Simulation summary

formula & space group & system & functional & remark & result \\
\hline
amorphous oxide with a metal composition of In:Ga:Zn = 2:1:3 & - & Zn atom (bonded to 5 O; 3.45 Å from the defect) at an O vacancy (charge +2; the missing O was bonded to 2 In and 1 Zn; nearest metals Zn at 2.3 Å, In at 2.3 Å, In at 2.8 Å, In at 3.1 Å and In at 3.2 Å) & DFT (r2SCAN) & such values missed their lab check; a learned potential made the glass & QCC C_Q for Zn-67 -8.5 MHz; electric-field-gradient (EFG) asymmetry η 0.53 \\
non-crystalline Ga$_{2}$O$_{3}$ & - & O atom (bonded to 3 Ga; 2.66 Å from the defect) at interstitial H (charge -1; as a hydroxyl; nearest metals Ga at 2.3 Å, Ga at 2.5 Å, Ga at 2.7 Å, Ga at 2.8 Å and Ga at 3.0 Å) & DFT (r2SCAN) & such values missed their lab check; a learned potential made the glass; metals trap two of the electrons; includes a lasting rearrangement of the glass & ¹⁷O quadrupole coupling C_Q (eQV_zz/h) 5.52 MHz; electric-field-gradient (EFG) asymmetry η 0.41 \\
rutile SnO$_{2}$ & P4$_{2}$/mnm & point defect Cd$_\text{Sn}$, charge 0, spin 1, about D2h symmetry & hybrid DFT (HSE06) & such values missed their lab check; not corrected for spin contamination; values under 150 MHz may be the supercell's & electron spin dipole-dipole part of the fine-structure parameter D -967 MHz; absolute value of the rhombic ZFS parameter E (spin-spin part) 3 MHz \\
SiH$_{2}$F* → SiHF* + H* on Co/Si-terminated CoSi$_{2}$(110) & - & - & rev-vdW-DF2 & - & d(Si–H) at the transition state for the bond being cleaved 2.27 Å; ν‡ (magnitude of the imaginary frequency, fixed slab) 410 1/cm; Bader charge on the adsorbate in the transition state (net) 0.02 e; ΔE$_{ZPE}$‡ for the forward reaction -0.07 eV \\
glassy MgSiO$_{3}$ & - & one triplet O2 molecule, at one cell's bottleneck, in a ring of 2 Mg, 4 Si and 6 O atoms, centred 2 Å from the nearest atom of the undisturbed glass, closest contact O to O 2.31 Å & r2SCAN on r2SCAN+rVV10 geometries & not checked against measurements; a learned potential made the glass; bonds of the glass change; the search can miss sites where the gas takes an electron or reacts; a lower path may be missing & percolation barrier for permeation through the glass, measured from the free gas 2.63 eV; energy barrier for diffusion along the easiest path through the glass (highest point minus lowest-energy site) 2.23 eV \\
monoclinic (P21/c) Hf0.5Zr0.5O2 with Ta on 12.5% of the cation sites and N on 6.25% of the anion sites & - & stress-free, one quasi-random Hf14Zr14Ta4O60N4 cell & r2SCAN+rVV10 & - & effective coordination number around O 3.4; mean O bond length 2.126 Å; effective coordination number around N 3.8; mean N bond length 2.120 Å \\
zinc-blende SiC & - & point defect Cu$_\text{Si}$, 3C polytype, charge -2, spin 1/2, about C1 symmetry, nucleus: C with 3 Si at 1.80 to 1.83 Å and 1 Cu at 2.03 Å, 2.03 Å from the atom with the most spin & r2SCAN on HSE06 geometries & - & atomic spin population (Voronoi partitioning) 0.095 electrons \\
reconstructed variant of OH-bearing amorphous SiO$_{2}$ & - & recoil ejection of Si from the surface, kick along the outward normal to the Si atom and not to its ligands, which has 4 Si-O bonds to the surface or its ligands and lies 2.57 Å below the highest atom, 1.45 nm² cell at 0 K, one trajectory after a recoil of 29.8 eV, the departing fragment being the kicked atoms with any ligands that hung on them, less any that have broken away & r2SCAN molecular dynamics & a learned potential made the glass & surface-ward force on the departing fragment at 54.65 fs 1.66 eV/Å; surface-ward force on the departing fragment at 66.2 fs 1.11 eV/Å; surface-ward force on the departing fragment at 78.05 fs 0.68 eV/Å; surface-ward force on the departing fragment at 89.71 fs 0.40 eV/Å \\
bare MgO(100) & - & surface O atom (bonded to Mg, and to C of the adsorbate; 2.0 Å above the adsorbate-free surface's top heavy atom) beside intact adsorbed Mo(CO)6, coverage 0.71 per nm² & PBEsol ΔSCF on r2SCAN+rVV10 geometries & its lab check passed, but had no case like this; a bond of the surface opens & O 1s core ionization energy (relative to the vacuum level of the surface with no adsorbate, calibrated using one experimental peak) 535.92 eV; binding energy offset of the oxygen 1s photoemission peak from the substrate's own peak 1.88 eV \\
CoF$_{2}$(110) surface & - & reaction Co* + 2 F* + 2 HCl(g) → Co vacancy + CoCl2(g) + 2 HF(g) at a top Co atom (originally bonded to 5 F), 1.25 nm² cell & HSE06-D3(BJ)//r2SCAN+rVV10 & r2SCAN+rVV10 missed its lab check on which materials etch & ΔE$_{rxn}$ per atom removed (overall reaction) 3.08 eV \\
isolated Mg adatom on Au(111) & - & - & DFT (PBEsol) & the same calculation in r2SCAN+rVV10 missed its lab check on metal adatoms & adatom adsorption energy, E$_{ads}$ = E(slab+atom) − E(slab) − E(atom) -2.194 eV \\
amorphous In-Ga-Zn oxide (In:Ga:Zn = 5:1:6) & - & In atom (with a share of the trapped electrons; neighbours O at 2.25, 2.26, 2.34, 2.34 and 2.43 Å; nearest metal Zn at 2.97 Å; 2.41 Å from the defect) at interstitial H (charge -1; as a hydroxyl; nearest metals Zn at 2.4 Å, In at 2.4 Å, Zn at 2.4 Å, In at 2.5 Å and Zn at 2.9 Å) & HSE06 ΔSCF on r2SCAN geometries & not checked against measurements; a learned potential made the glass; the structure isn't a minimum in HSE06; it may ionize in a larger cell; metals trap two of the electrons, and in HSE06 such forms are almost never as stable as charge +1; without the cell's charged background, about 0.2 eV higher per unit of positive charge & In 3d BE shift vs. mean In BE of the defect-free film -0.94 eV \\